MS-PBEl gives tetragonal Si5C3 (space group I-42m) (uniaxial [001] strain of -1.5%) a strain energy of 2.098 meV/atom and a σ (uniaxial, tension positive) of -3.478 GPa.
r²SCAN0 gives rhombohedral Pb3Sn2SeTe4 (space group R3m) a calculated lowest direct bandgap of 1.165 eV.
DFT-PBEsol predicts that tetragonal Y2CuZnBi2O2 (space group P-4m2) has a V/N of 19.4 Å³ per atom.
r²SCAN+rVV10 gives rhombohedral Bi2Te3 a calculated electronic band gap of 0.68 eV. As measured, it has a band gap of 0.14 eV (rhombohedral).
SevenNet-l3i5 (machine-learned potential) gives gamma-TiCu (space group P4/nmm) (+1.5% biaxial strain in the (110) plane) a strain energy of 4.535 meV/atom and an average in-plane stress (tensile positive) of 3.277 GPa.
PET-OMat-S (machine-learned potential) gives tetragonal Nb2Ni3RhAl6 (space group I4mm) a V/N of 13.9 Å³ per atom.
PET-OMat-S (machine-learned potential) predicts that Sc4PSb3 (space group Cmmm) has a V/N of 23.8 Å³ per atom.
EAM (force field) gives rhombohedral W4Ti3 (space group R3m) a second-order elastic constant C44 of 80.81 GPa, a Poisson's ratio (Hill) of 0.299, a longitudinal sound speed in the polycrystalline material of 5.112 km s⁻¹, a transverse wave speed c_T in a polycrystalline solid of 2.739 km s⁻¹ and a Debye temperature from elastic wave velocities of 356.4 K.
BEEF-vdW gives V5RuGa2 (space group P-4m2) a V/N of 13.6 Å³ per atom.
DFT-PBEsol predicts that triclinic HgAsAlSeTe3 (space group P1) has a directionally averaged hole effective mass (harmonic mean) of 0.372 m0, a G_VRH of 9.90 GPa, an aggregate Young's modulus Y (VRH) of 26.21 GPa, a Poisson's ratio (Hill) of 0.323 and a longitudinal sound speed in the polycrystalline material of 2.513 km s⁻¹.
DFT (LDA) gives tetragonal CrIrAu2 (space group P4/mmm) a density of states N(E) averaged over approximately E_F ± 0.4 eV of 0.954 states/eV per atom, a near-E_F spin polarization of 72.62 % and a largest atomic spin magnetic moment of 2.971 μB.
DFT-r2SCAN gives tetragonal AlN (space group P4_2/mnm) a max. Γ phonon freq. (computed cell) of 833.7 cm-1.